Simulation summary

| crystal | symmetry | case | method | result | experiment |
|---|---|---|---|---|---|
| RbClF | I4/mmm | - | HSE06+BSE | binding energy of the lowest direct exciton 3.533 eV; energy of the lowest bright exciton 3.683 eV | - |
| ilmenite-type LiNbO3 | R-3 | +4.5% shear strain between [1-100] and [11-20] | HSE06+BSE | binding energy of the lowest direct exciton 0.936 eV; energy of the lowest bright exciton 4.578 eV; refractive index at 589 nm with excitons 2.199 | unstrained LiNbO3 (R3c): refractive index = 2.2 (at 1550 nm) |
| Cs2LiInCl6 | P-3m1 | - | HSE06+BSE | binding energy of the lowest direct exciton 1.278 eV; energy of the lowest bright exciton 4.187 eV; refractive index at 589 nm with excitons 1.834 | - |
| RbCsS | F-43m | - | HSE06+BSE | binding energy of the lowest direct exciton 0.818 eV; energy of the lowest bright exciton 2.840 eV; refractive index at 589 nm with excitons 2.184 | - |